Simulation summary

## C_Si substitutional impurity at the NiSi$_{2}$(110)∥Si(110) interface, areal density 1.59 × 10¹⁴ cm⁻²
DFT-r2SCAN results
remark: another sort of site lies lower; an idealized interface; this method failed its lab check
interstitial site energy in the bulk-like region of NiSi$_{2}$, referenced to the main interfacial site: 2.07 eV
energy change on moving the impurity from the main interface site to the Si site in the bulk of NiSi$_{2}$: 2.79 eV

## aluminum substituted for gallium at the interface of InAs grown on GaSb(001), areal density 1.33 × 10¹⁴ cm⁻²
DFT-HSE06 results
energy change on moving the impurity from the main interface site to the Ga site in the bulk of GaSb: 0.02 eV
total energy with the impurity replacing Ga in the fourth atomic layer of GaSb minus that with it at the main interface site: 0.02 eV
energy difference ΔE (Ga site in the 2nd GaSb atomic plane minus main interfacial site): 0.00 eV